Computed values

| Compound | Space group | System | Functional | Remark | Result |
|---|---|---|---|---|---|
| InSbSe2 | R-3m | (10-10) surface, 9.6 Å film | DFT-LDA | - | calculated band gap 0.15 eV |
| Sr3ZnNb2O9 | P-3m1 | - | MACE-MPA-0+D3(BJ) (machine-learned potential) | - | volume 13.2 Å³ per atom |
| NaLiV2Se3S | C2/m, monoclinic | - | HSE12 | doubtful: it includes the strain energy of another functional's geometry | energy of mixing from NaLiV2S4 and NaLiV2Se4 in the P-3m1 structure 9.019 meV/atom |
| Ag3Cu3Sn2 | P4mm | - | r²SCAN | - | lattice constant a 4.114 Å; lattice constant c 7.813 Å |